DFT results

Sc3GaS (Pnma)
functional: r2SCAN
computed E_gap: 0.0 eV

Zr3Ti (Imm2)
functional: r2SCAN
Bader volume averaged over Zr sites: 23.0 Å^3
Bader volume averaged over Ti sites: 18.9 Å^3

Cs2Fe(SO4)2·6H2O (P2_1/c)
functional: r²SCAN+U
mean Bader charge on cesium atoms: 0.91 e
mean Bader charge on iron atoms: 1.56 e
mean Bader charge on hydrogen atoms: 0.64 e
mean Bader charge on sulfur atoms: 4.06 e
mean Bader charge on oxygen atoms: -1.37 e

Sr2Ga7Sn (P-4m2)
functional: r2SCAN
bulk modulus B: 55 GPa